Calculated properties

At the RPBE on r2SCAN+rVV10 geometries level, Co/1H-WS2 monolayer with one upper-face S monovacancy (one Co atom, no substrate) (remark: the same calculation in r2SCAN+rVV10 missed its lab check) shows a binding energy at the most stable site, relative to the free atom (positive = bound) of 3.06 eV, a transition-state energy for penetration relative to the free atom of 1.14 eV, a most favourable site energy, adatom on the perfect sheet taken as zero of -1.36 eV and an energy of the penetration transition state referenced to the adatom on the pristine sheet of 2.85 eV.
At the r²SCAN level, a pair of substitutional titanium atoms on the Mo sublattice of molybdenum (No. 229) (separated by 3.14 Å, their lattice sites by 3.15 Å, 4 host atoms adjacent to both, 108-site supercell) (remark: this method missed its lab check on indium's pairs in Cu and Ag) shows a binding energy (positive for attraction) of -0.109 eV.
According to HSE06+rVV10 on r2SCAN+rVV10 geometries, an isolated Hf atom on unsupported graphene with a tetravacancy centred on one C site, its three neighbours also missing (remark: the same calculation in r2SCAN+rVV10 missed its lab check) has a binding energy at the most stable site, relative to the free atom (positive = bound) of 7.38 eV, a transition-state energy for penetration relative to the free atom of -7.12 eV, a most favourable site energy, adatom on the perfect sheet taken as zero of -5.75 eV and an energy of the penetration transition state referenced to the adatom on the pristine sheet of -5.49 eV.
According to RPBE on rescaled r2SCAN geometries, the Zr-H pair (Zr on Cu's site and interstitial H) in Cu (Fm-3m) (108-site supercell, 2.07 Å apart, sharing 4 host neighbours, H beside 5 Cu) (remark: not checked against measurements) has a binding energy (positive for attraction) of 0.090 eV.